Computed values

Within RPBE, Sc diffusion along the Σ11 (113)[1-10] symmetric tilt grain boundary in fcc Rh (remark: the same calculation in r2SCAN missed its lab check) is found to have a migration barrier of the pair of substitutional Sc and a vacancy on Rh sites (along [1-10]) of 1.54 eV and a migration barrier of the pair of substitutional Sc and a vacancy on Rh sites (along [33-2]) of 2.19 eV.